crystal	symmetry	case	theory	E_vac − E_VBM [eV]
monoclinic Hf3Zr2S5Se5	Cm	nanosheet, 1 ML	HSE06+D3(BJ)	6.39
orthorhombic Pb2CdSe2Te	Immm	(010) slab, 6.1 Å thick film	DFT-PBEsol	4.46
trigonal Ca2PbBr6	P-31m	(10-11) slab, 9.0 Å thick film	PBEsol+D3	6.86
post-perovskite MgGeO3	Cmcm	(110) surface, 5.4 Å film	DFT-HSE06	7.06
MgAgCl3	R-3	(10-11) surface, 10.7 Å film	DFT-r2SCAN	7.26
HfSn2S3Se3	-	nanosheet	DFT (LDA)	6.23
nickel(IV) oxide	-	F_O center in a sheet, site fraction 1/24	AM05	7.01
monoclinic Ga4AlAs5	Cm	(010) slab, 6.0 Å thick film	HSE06@PBE	5.50